Within GGA-PBEsol, randomly distributed substitutional Mg on Al sites in IrAl (Pm-3m) (11.8 defects per 100 lattice sites, i.e. 24% of the Al sublattice) is found to have a minimum Mg–Mg nearest-neighbor distance of 2.96 Å, a smallest separation between any magnesium atom and its nearest aluminum neighbour of 2.97 Å, a smallest separation between any magnesium atom and its nearest iridium neighbour of 2.57 Å, a minimum Al–Al nearest-neighbor distance of 2.99 Å, a smallest separation between any aluminum atom and its nearest iridium neighbour of 2.52 Å and a minimum Ir–Ir nearest-neighbor distance of 2.89 Å.

The Ta-Si pair (TaHf–SiHf) in ordered Hf<sub>0.5</sub>Zr<sub>0.5</sub>O<sub>2</sub> (Pc) (polar orthorhombic phase, Hf and Zr in alternate (001) planes, charge 0, spin 1/2, about C1 symmetry, nucleus: Si with 4 O at 1.64 to 1.69 Å, part of the defect, 4.16 Å from the atom with the most spin) was studied in r2SCAN on HSE06 geometries (remark: this charge is never the stable one; the isotropic part lacks core polarization), where its isotropic HFCC of ²⁹Si equals -0.05 MHz and its axial component b of the ²⁹Si hyperfine tensor (A∥ = a + 2b) equals -0.18 MHz.